optB86b-vdW on r2SCAN geometries predicts that Nb diffusion by exchange with a vacancy in Ru2Al3 intermetallic in I4/mmm, #139 (Nb_Ru + V_Ru start, lowest-energy pair with Nb on the Al site, rich limits from the elemental phases or spontaneous vacancy formation, competing phases ignored) (remark: the same calculation in r2SCAN missed its lab check; an upper bound; diffusion in real samples may be far faster) has an activation energy of diffusion with equilibrium vacancies, Ru-rich of 5.21 eV and an activation energy of diffusion with equilibrium vacancies, Al-rich of 3.54 eV.
ωB97M-V//ωB97X-D3(BJ) predicts that gaseous Re(SiCl3)Cl4 (remark: the singlet is spin-contaminated, so the true gap may be twice this; strong spin-orbit coupling is left out) has an E(singlet) − E(triplet) of 31.0 kJ mol⁻¹.
DFT-r2SCAN gives an O atom (bonded to 2 Ga and 1 Zn; 3.71 Å from the defect) at an O vacancy holding two H (charge 0; as two H on metals; the missing O was bonded to 2 Ga and 1 Zn; nearest metals Ga at 1.8 Å, Ga at 1.9 Å, Zn at 2.4 Å, Zn at 2.6 Å and Ga at 3.4 Å) in gallium zinc oxide (amorphous, 1 Ga per 1 Zn) (remark: not checked against measurements; a learned potential made the glass; includes a lasting rearrangement of the glass; with the core hole its sign may differ) an initial-state chemical shift of the O 1s binding energy from its mean in the defect-free film of -0.26 eV and an initial-state oxygen 1s core-electron binding energy minus that of the same atom without the defect of -0.10 eV.
ωB97M-V with measured sublimation enthalpies predicts that the reaction Ir(CH2CHCH2)(CO)3(g) → Ir(s) + 3/2 C2H2(g) + 3 CO(g) + H2(g) (remark: this method missed its lab check) has a ΔrH(298 K) of 4.03 eV.
HSE06 on r2SCAN geometries gives an In atom (with a share of the trapped electrons; neighbours O at 2.16, 2.16, 2.20 and 2.29 Å; nearest metal Ga at 2.91 Å; 1.46 Å from the defect) at an O vacancy (charge 0; the missing O was bonded to 2 In and 1 Ga; nearest metals In at 1.5 Å, In at 1.8 Å, Ga at 2.2 Å, In at 3.6 Å and Ga at 3.7 Å) in amorphous In-Ga-Zn-O (In:Ga:Zn = 3:2:1) (remark: such values missed their lab check, which had only other elements; a learned potential made the glass; the structure isn't a minimum in HSE06) a ¹¹⁵In quadrupolar coupling constant C_Q of 177 MHz and a ηQ of 0.51.
optB88-vdW//rev-vdW-DF2 gives CH3NCH2(ads) → CH3N(ads) + CH2(ads) on Al/Cu-terminated θ CuAl2(101) (remark: the same calculation in rev-vdW-DF2 missed its lab check) an activation energy from the adsorbed reactant of 1.50 eV and an Ea,app (from the gas-phase reactant) of -0.15 eV.
r2SCAN on HSE06 geometries gives a Cu–N defect pair (Cu_Zn–N_O) in wurtzite zinc(II) oxide in P6_3mc, #186 (charge +3, spin 1/2, about Cs symmetry, nucleus: Cu with 2 O at 1.81 Å and 1 N at 1.88 Å, part of the defect, 1.88 Å from the atom with the most spin) (remark: not checked against measurements; may be spin-contaminated) a nuclear quadrupole coupling constant e²qQ/h of ⁶³Cu of -72.5 MHz.
TASK on r2SCAN geometries predicts that crystalline ZnTe (F-43m) containing 6.25 Br_Te impurities per hundred Te sites (1.1×10²¹ cm⁻³) (without spin-orbit coupling, r2SCAN+rVV10 cell size and shape kept as before doping, periodically spaced neutral dopants) (remark: the same calculation in HSE06 missed its lab check) has a theoretical ΔEg on doping (host-like band edges) of -0.166 eV.
DFT-r2SCAN gives an In atom (neighbours O at 2.10, 2.12, 2.22, 2.29 and 2.33 Å; H at 1.90 Å; nearest metal In at 3.25 Å; 1.9 Å from the defect) at interstitial H (charge -1; as H on metal; nearest metals In at 1.9 Å, In at 2.0 Å, Zn at 2.7 Å, Ga at 2.9 Å and In at 3.4 Å) in amorphous In-Ga-Zn oxide (In:Ga:Zn = 3:1:1) (remark: such values missed their lab check, which had only other elements; a learned potential made the glass; usually not the lowest form at this charge) a ¹¹⁵In quadrupolar coupling constant C_Q of 289 MHz and a ηQ of 0.66.
HSE06 on r2SCAN geometries gives an O atom (bonded to 2 Ga and 1 Zn at 1.79 to 2.02 Å) in gallium zinc oxide (amorphous, 2 Ga per 1 Zn) (no defects, quench #5) (remark: such values missed their lab check; a learned potential made the glass) a ¹⁷O NMR quadrupolar coupling parameter C_Q of 5.68 MHz.
DFT-PBEsol gives (Al, N)-codoped rock-salt MgO (1 Al replacing Mg, 1 N replacing O, 16 formula units) (lowest in energy of the arrangements tried, relaxed to σij = 0, I4mm space group) (remark: not checked against measurements) a theoretical band-gap energy of 3.6 eV.
r2SCAN ΔSCF on r2SCAN+rVV10 geometries gives a C atom (in C2H6Ga; bonded to 3 H and Ga; one of 2 alike) of the adsorbed product of the step O-H* + GaMe3 → O-GaMe2* + CH4 on (-111)-oriented monoclinic ZrO2 after surface hydroxylation (4.5 × 10¹⁴ OH/cm² in bridging sites) (at a coverage of 0.75/nm²) (remark: its lab check passed, but had no case like this; the product may have lower forms) a C 1s core-level binding energy (CLBE, from the surface's pre-adsorption vacuum level, aligned to one measured peak) of 288.39 eV.
DFT-r2SCAN predicts that a Pd substitutional (Pd_C) in diamond (carbon) (spin-polarized, total moment 1 μB at charge state +1 and 2 μB at charge state 0) (remark: the spin is unsure) has a generalised configuration coordinate offset ΔQ between the +1 and 0 charge states of 1.31 amu^½ Å and a largest atomic displacement between the +1 and 0 charge states of 0.11 Å.
PBEsol on HSE06 geometries predicts that an Al–Al defect pair (Al_Hf–Al_Hf) in HZO (HfZrO4) in Pc, #7 (polar orthorhombic phase, Hf and Zr in alternate (001) planes, charge -1, spin 1/2, about C1 symmetry, nucleus: Zr with 7 O at 2.05 to 2.35 Å, 3.52 Å from the atom with the most spin) (remark: this charge is never the stable one; the isotropic part lacks core polarization) has an axial hyperfine parameter b of ⁹¹Zr (defined by A∥ = a + 2b) of -0.45 MHz.
RPBE on rescaled rev-vdW-DF2 geometries gives the TiN(100) surface with one Ti atom 0.2 Å below it replaced by Sn (Sn shifts off the site during geometry optimization) (remark: the same calculation in rev-vdW-DF2 missed its lab check on pure metals) an E_f(Sn_Ti) with μ_Sn from solid α-Sn and μ_Ti from solid Ti of 3.25 eV and a seg. energy (ref. like site at depth 4.2 Å, negative favors this site) of -3.56 eV.
RPBE//rev-vdW-DF2 predicts that an Al(CH3)2 surface species on the mixed Al–Sc termination of Al3Sc(111) with cyclopentadienyl (Cp) preadsorbed at an areal density of 3.0 nm⁻² (supercell area of 2.03 nm²) (remark: the same calculation in rev-vdW-DF2 missed its lab check on clean surfaces; the surface itself rearranges; may include a further rebuilding of the surface) has a formation energy referenced to solid Al and gas-phase CH4 and H2 of 1.58 eV.
DFT-r2SCAN gives diffusion of interstitial Ta in molybdenum monocarbide (MoC) in P-6m2, #187 (remark: not checked against measurements; a lower path may be missing) a migration barrier within the (001) plane of 4.00 eV, an upper bound on the migration barrier for three-dimensional diffusion of 4.24 eV, a transition-state solution energy of Ta, highest saddle, vs. elemental bulk Ta of 12.38 eV and a migration barrier for purely interstitial diffusion, without occupying a host lattice site of 3.56 eV.
DFT-r2SCAN predicts that a F–N defect pair (F_O–N_O) in cubic scandia in Ia-3, #206 (most favourable atomic arrangement for each defect charge) (remark: not checked against measurements) has a P_min (q = 0), lowest principal value of the elastic dipole tensor Pij (P > 0 for expansion) of 2.8 eV, a P2 (q = 0), elastic dipole tensor eigenvalue with P1 ≤ P2 ≤ P3 (positive for expansion) of 3.6 eV and a largest principal value of the elastic dipole tensor in charge state 0 (positive for lattice expansion) of 5.3 eV.
r2SCAN+rVV10 predicts that a gain peak (mostly the C-H stretch of CH3 bonded to N) in the infrared difference spectrum (after less before, reacting groups only, field normal to the surface, 20 cm-1 line width) of the step Hf-O-H* + Hf(NMe2)4 → Hf-O-Hf(NMe2)3* + HNMe2 (earlier: HfCl4 binds at O-H and loses Cl as HCl, then H2O replaces the grafted group's Cl with OH, releasing HCl (three times)) on (101)-oriented alpha-cristobalite SiO2 with 4.9 Q3 Si-OH surface sites per nm² (1.6 nm² surface cell) (remark: such values missed their lab check in r2SCAN+rVV10; the product may have lower forms) has a harmonic vibrational frequency of 3009 cm^-1.
PBEsol on HSE06 geometries gives a Se–Sn defect pair (Se_Si–Sn_Si) in diamond cubic silicon in Fd-3m, #227 (charge +1, spin 1/2, about C3v symmetry, nucleus: Si with 4 Si at 2.35 to 2.36 Å, 5.81 Å from the atom with the most spin, mean of 3 alike) (remark: probably depends on the cell's size; the isotropic part lacks core polarization) an isotropic hyperfine constant a(²⁹Si) of -15.4 MHz and an anisotropic ²⁹Si hyperfine constant b (A∥ = a + 2b) of -0.36 MHz.
DFT-r2SCAN gives an In atom (bonded to 4 O; to 5 O without the defect; 2.78 Å from the defect) at an O vacancy (charge +2; the missing O was bonded to 3 In and 1 Zn; nearest metals In at 2.3 Å, Zn at 2.4 Å, In at 2.7 Å, In at 2.8 Å and In at 3.0 Å) in amorphous In-Zn oxide (In:Zn = 2:1) (remark: not checked against measurements; a learned potential made the glass; includes a lasting rearrangement of the glass; without the cell's charged background, about 0.2 eV higher per unit of positive charge; with the core hole its sign may differ) an initial-state chemical shift of the In 1s binding energy from its mean in the defect-free film of 0.29 eV and an initial-state indium 1s core-electron binding energy minus that of the same atom without the defect of 0.58 eV.
DFT-PBEsol gives the band of the C-O stretch of CO bonded to three Rh (one mode per cell) at the reacting site after the step Ni(CO)4 → Ni(CO)3* + CO* on clean Rh(111) (1.0 nm² surface cell) (remark: not checked against measurements; the product may have lower forms) an infrared intensity per cell for polarization perpendicular to the surface of 35 km/mol.
optB88-vdW//rev-vdW-DF2 gives AlCl3I(ads) → AlCl2I(ads) + Cl(ads) on Al/Cu-terminated η2-CuAl(001) in the b < c < a axis setting (remark: the same calculation in rev-vdW-DF2 missed its lab check; the top lies below the separated reactants or products) an activation energy from the adsorbed reactant of -0.01 eV.
DFT-PBEsol gives an unsupported (111) film with a thickness of 1.13 nm, made of platinum (Pt) in Fm-3m, #225 (slab of 5 atomic layers, ordered Cl adlayer (7.5 atoms/nm²) on the top surface) an adsorption height of Cl relative to the highest film atom of 2.27 Å and a smallest Cl adatom–Pt nearest-neighbour separation of 2.27 Å.